First-principles data

DFT-PBEsol run on Ru₃Pt (Pmm2, #25) finished: ΔHf = 0.0 eV/atom
DFT-PBE run on GeSi₂N₄ (Pm, #6), +1.5% uniaxial strain along [100] finished: first-shell N bond distance (max.) = 1.866 Å, average Poisson strain = -0.404 %
DFT-PBE run on ordered Zr₀.₅Ti₀.₅O₂ (P4/mmm, #123) finished: a-axis length = 3.522 Å, lattice constant c = 4.987 Å, density = 5.451 g/cm^3, average nearest-neighbor distance = 2.140 Å [experimental value: Zr0.5Ti0.5O2 (orthorhombic, Pbcn): density = 5.15 g/cm³ (theoretical density from unit cell)]
rVV10 run on SnPtS₂Se₂ (C2/m, #12) finished: volume per atom = 24 Å3/atom
DFT-PBE run on FeCo₂Pt (Cm, #8), +1.5% uniaxial strain along [001], other dimensions held finished: calculated Eg = 0.0 eV
rVV10 run on NbW₃Se₈ (P6̄m2, #187) finished: K0 = 51 GPa
PET-MAD-S 1.6 (machine-learned potential) run on InGaSb2 (P3m1), -1% biaxial strain in the (10-10) plane (remark: without LO-TO splitting) finished: maximum zone-center phonon frequency (no LO-TO splitting) = 210 cm⁻¹
SevenNet-l3i5 (machine-learned potential) run on ordered In₀.₅Ga₁.₅O₃ (Cm, #8), +2% biaxial strain in the (010) plane, other dimensions held finished: strain-induced change in total energy = 9.118 meV/atom, mean in-plane stress σ∥ (positive = tensile) = 5.879 GPa
PET-MAD-S 1.6 (machine-learned potential) run on SnSSe, atomically thin sheet finished: ΔHf = -0.4 eV/atom
DFT-PBEsol run on AgAuPdSn (Pm, #6), on the lattice of AgCuPdSn finished: electronic density of states near the Fermi level (within about 0.2 eV) = 0.352 states/eV per atom
revPBE run on rutile TiO₂ (P4₂/mnm, #136) (remark: doubtful: it includes the strain energy of another functional's geometry) finished: total-energy difference E − E_P42/nmc = -119.1 meV/atom
DFT-r2SCAN run on Mn2Co3Au3 (P-4m2) finished: net magnetization = 1.6 μ_B/atom